{"formula": "CH2CH2OH on Ru(0001) precovered with C5HF6O2 (hfac) at 1.3 per nm²", "case": "1.59 nm² cell, hfac: hexafluoroacetylacetonate", "xc": "rev-vdW-DF2", "shortest adsorbate-to-substrate C–Ru bond distance [Å]": 2.15, "shortest adsorbate-to-substrate O–Ru bond distance [Å]": 2.16, "longest C-H bond length in the adsorbate [Å]": 1.12, "intramolecular C–C bond length of the adsorbed species [Å]": 1.50, "C–O bond distance in the adsorbate [Å]": 1.45, "O–H bond distance in the adsorbate [Å]": 0.99}
{"formula": "tetragonal MoSi2 (molybdenum disilicide)", "sg": "I4/mmm, #139", "case": "migration of the Os interstitial", "xc": "RPBE on r²SCAN geometries", "remark": "not checked against measurements; may not be converged with the cell's size", "dissolution energy of Os at the rate-limiting saddle point (reference: bulk osmium) [eV]": 8.08}
{"formula": "Ir", "sg": "Fm-3m", "case": "randomly placed Nb atoms on Ir sites, 5.8 per 100 lattice sites", "xc": "r²SCAN on PBEsol geometries", "rough proportion of the projected density of states (PDOS) at the Fermi energy due to iridium [%]": 97, "rough proportion of the projected density of states (PDOS) at the Fermi energy due to niobium [%]": 3}
{"formula": "tetragonal lead titanate", "sg": "P4mm, #99", "case": "Ag on the Pb site, under the most favourable growth conditions for the dopant, Δμ_Ag = 0 eV and Δμ_Pb = -1.59 eV relative to the elemental phases", "xc": "r²SCAN with HSE06 band edges + a polaron self-interaction correction", "remark": "not checked against measurements", "formation energy at the VBM for charge state 0 [eV]": 1.47}
{"formula": "amorphous In2O3 (a-In2O3)", "case": "O atom (bonded to 3 In; 3.86 Å from the defect) at an O vacancy with one H 3.3 Å away (charge -1; as H on metal; the missing O was bonded to 3 In; the metals nearest to the vacant site are In at 1.4 Å, In at 1.9 Å, In at 2.3 Å, In at 3.1 Å and In at 3.8 Å)", "xc": "r²SCAN", "remark": "not checked against measurements; a learned potential made the glass; metals trap two of the electrons, and in HSE06 such forms are almost never as stable as charge +1; without the cell's charged background, about 0.2 eV higher per unit of positive charge; with the core hole its sign may differ", "initial-state O 1s binding energy relative to the average for oxygen in the defect-free film [eV]": -0.13, "initial-state O 1s core-level shift (CLS) from the same atom's binding energy in the pristine structure [eV]": -0.04}
{"formula": "cubic Sc2O3", "sg": "Ia-3", "case": "Zr on Sc's site next to interstitial H, in its lowest form at each charge", "xc": "HSE06", "remark": "not checked against measurements", "V_rel (q = 0) [Å³]": 3.9, "(dE_f/dε_∥)_min over orientations, (001) biaxial strain, tension positive, q = 0 [meV/%]": -57, "(dE_f/dε_∥)_max over orientations, (001) biaxial strain, tension positive, q = 0 [meV/%]": -45, "strain derivative of the defect formation energy for uniaxial stress along [110] (tensile strain positive), charge state 0, minimum over defect orientations [meV/%]": -39, "strain derivative of the defect formation energy for uniaxial stress along [110] (tensile strain positive), charge state 0, maximum over defect orientations [meV/%]": -5}
{"formula": "Al(CH3)Cl2* → Al(CH3)Cl* + Cl*, Al/Cu-terminated θ-CuAl2(101)", "xc": "r²SCAN+rVV10//rev-vdW-DF2", "remark": "this method puts whole depositions too far uphill", "reaction energy at infinite separation of the adsorbed species [eV]": 0.01}
{"formula": "amorphous In-Ga-Zn oxide (In:Ga:Zn = 4:1:1)", "case": "In atom (with a share of the trapped electrons; neighbours O at 2.12 and 2.16 Å; H at 1.82 Å; nearest metal In at 2.86 Å; 1.44 Å from the defect) at an O vacancy holding one H (charge -1; as H on metal; the missing O was bonded to 3 In; nearest metals In at 1.4 Å, In at 2.2 Å, In at 2.6 Å, In at 3.6 Å and Ga at 3.8 Å)", "xc": "r²SCAN", "remark": "a learned potential made the glass; metals trap two of the electrons, and in HSE06 such forms are almost never as stable as charge +1; includes a lasting rearrangement of the glass", "change in s-orbital occupation in the atomic sphere relative to the same atom in the defect-free structure": 0.22}